DFT results

Formula; Symmetry; System; Method; Remark; Result; lab value
anatase HfO2; -; -1% biaxial strain in the (001) plane; DFT-PBEsol; -; relative change in the (001) interplanar spacing 1.324 %; -
LiGaSe2; R3m; +2.4% shear strain between [1-100] and [0001]; DFT-PBE; -; frequency of the lowest Γ-point optical mode (negative values denote imaginary frequencies) 52.60 cm⁻¹; -
ordered Ta0.5Nb0.5Sb; Imm2; -; MACE-MPA-0+D3(BJ) (machine-learned potential); -; "VRH shear modulus G 78.08 GPa; E_VRH 201.9 GPa; Voigt-Reuss-Hill Poisson ratio ν_VRH 0.293; vL (polycrystal) 5.088 km/s; transverse wave speed cT in a polycrystalline solid 2.752 km/s; Debye temperature ΘD from the average sound velocity 332.3 K"; -
Co2FeMg; P4/mmm; -; DFT-PBEsol; -; formation energy per atom 0.07 eV/atom; -
Ga4Se3S; P3m1; +5.4% shear strain between [11-20] and [0001]; HSE06@PBE; -; calculated smallest valence-to-conduction band gap at the same k-point 1.611 eV; -
Cu2O; Pn-3m; -; PW91; -; calculated smallest valence-to-conduction band gap at the same k-point 0.599 eV; band gap 2.1 eV (direct)
PtAsF; -; sheet; DFT-PBEsol; -; frequency of the lowest Γ-point optical mode (negative values denote imaginary frequencies) 175.4 cm⁻¹; -
ordered ZrI1.5Br1.5; Pm; -; hybrid DFT (HSE06); -; calculated band gap 0.00 eV; -
ScPb2AsO6; Imm2; -; DFT-PBE; doubtful; hole effective mass mh* harmonically averaged over directions 0.569 m0; -
ThFeSe3; Cmcm; -; DFT (r2SCAN); doubtful: it includes the strain energy of another functional's geometry; formation energy per atom -1.12 eV/atom; -
BaSb2O6; P-31m; -; DFT-PBEsol; doubtful; hole effective mass mh* harmonically averaged over directions 2.610 m0; -
RhCo11; Pmm2; -; PET-OMat-S (machine-learned potential); -; atomic volume 11.1 Å^3/atom; -
ZrPtSe4; P2/m; -; PET-OMAD-S+D3(BJ) (machine-learned potential); -; bulk modulus B 49 GPa; -
RbKNiAs2; Cmcm; -; DFT-PBE; -; net magnetization 0.00 μ_B/atom; -
2H-AlN; -; -4.5% uniaxial strain along [11-20]; DFT-PBE; -; "hole effective mass mh* harmonically averaged over directions 0.789 m0; strain-induced change in total energy 23.60 meV per atom; axial stress under uniaxial loading (tensile positive) -16.10 GPa"; -
HgB2TiO6; R-3; +0.75% biaxial strain in the (0001) plane; DFT-PBE; -; "strain-induced change in total energy 1.022 meV per atom; mean in-plane stress (negative in compression) 2.013 GPa"; -
InGaNAs; Pm; +1% biaxial strain in the (001) plane; DFT-PBEsol; -; density of states within about 0.4 eV of the Fermi energy 0.110 states/eV per atom; -
MgSn2O3; P21/m; +2.4% uniaxial strain along [010]; PBE+D3(BJ); -; "strain-induced change in total energy 1.447 meV per atom; axial stress under uniaxial loading (tensile positive) 1.252 GPa"; -
NbCo2; Fd-3m; -1% biaxial strain in the (111) plane; PET-OMat-S (machine-learned potential); -; "strain-induced change in total energy 3.379 meV per atom; mean in-plane stress (negative in compression) -4.400 GPa"; -
Ga2NP; P3m1; -; DFT-PBE; -; frequency of the lowest Γ-point optical mode (negative values denote imaginary frequencies) 91.73 cm⁻¹; -
Sr2ZrNbO6; P4/mmm; -; rSCAN; -; density of states within about 0.2 eV of the Fermi energy 0.207 states/eV per atom; -
WTaSi2; P-6m2; -; DFT-PBEsol; -; formation energy per atom -0.24 eV/atom; -
HfZrV2S8; P2/m; -; PBE+D3(BJ); -; formation energy per atom -1.25 eV/atom; -
SnTeO4; Cmmm; -; GW (G0W0 from PBE); -; calculated band gap 1.34 eV; -
Li4BaSe2I2; P4/mmm; -; PBE+D3; -; atomic volume 29.5 Å^3/atom; -
PdMnBO4; Pnma; -; DFT (r2SCAN); -; net magnetization 0.57 μ_B/atom; -
ordered AgI0.5Br0.5; P4/mmm; -; PBE+D3; -; calculated band gap 0.45 eV; -
Zr4V4W3Re; C2/m; +1% uniaxial strain along [100]; AM05; -; calculated band gap 0.00 eV; -
AgCuAl; Imm2; -; DFT-PBE; -; "unit-cell parameter a 3.123 angstrom; b lattice parameter 3.199 angstrom; c-axis length 8.887 angstrom; mass per unit volume 7.420 g/cm3; ⟨dNN⟩ 2.624 angstrom; shortest Cu–neighbor distance in the first coordination shell 2.563 angstrom"; -
ScGaAl2P4; P4/mmm; -; PBE+D2; -; density of states within about 0.2 eV of the Fermi energy 0.286 states/eV per atom; -
Sc2O2Te; I4/mmm; -; DFT-PBE; -; "unit-cell parameter a 3.727 angstrom; c-axis length 11.83 angstrom; mass per unit volume 5.041 g/cm3; ⟨dNN⟩ 2.343 angstrom; shortest Sc–neighbor distance in the first coordination shell 2.104 angstrom; largest Sc–ligand distance in the first coordination shell 2.104 angstrom"; -
ordered YSc0.5In0.5N2; R3m; -4.5% biaxial strain in the (0001) plane; DFT-PBEsol; doubtful; "mean clamped-ion dielectric constant 11.59; isotropically averaged refractive index n(λ → ∞) 3.404"; -